DFT results

HSE06 predicts that near-interfacial H_i defect in an a-ZrO2/a-Al2O3 stack (amorphous Al2O3 layer, 0.6 Å away from interface 1, bonded to 1 oxygen when the charge is +1, and to 1 aluminum and 1 zirconium when it is -1) (remark: one site in one model; a metastable level; the H stays a proton, with its electrons on the stack's own atoms; this method missed its lab check; includes rebonding) has a Franck–Condon (vertical) transition level from charge -1 to 0, above E_v of a-ZrO2 of 0.50 eV, an E(q = 0, geometry of q = -1) − E(q = 0, relaxed geometry) of 2.45 eV and a mass-weighted displacement ΔQ between charge states 0 and -1 of 5.9 amu^½ Å. HSE06 predicts that an O vacancy near the interface of amorphous ZrO2 on amorphous SiO2 (2.7 Å into the amorphous ZrO2 from interface 1, at a site bonded to 3 Zr) (remark: one site in one model; the glass itself may hold the carrier; includes a wider rearrangement of the stack; not converged with the cell's size; this method missed its lab check) has a Franck–Condon (vertical) transition level from charge 0 to +1, above E_v of a-ZrO2 of 3.67 eV, an E(q = +1, geometry of q = 0) − E(q = +1, relaxed geometry) of 0.99 eV and a mass-weighted displacement ΔQ between charge states +1 and 0 of 3.5 amu^½ Å.